Simulation summary

According to rev-vdW-DF2, SiF3I adsorbed on Ni-terminated δ-Ni2Si(100) (axes b < a < c) has a minimum bond length from adsorbed-species iodine to surface nickel of 2.56 Å, a length of the longest F-Si bond within the adsorbed species of 1.59 Å and a silicon–iodine bond length in the adsorbate of 2.44 Å.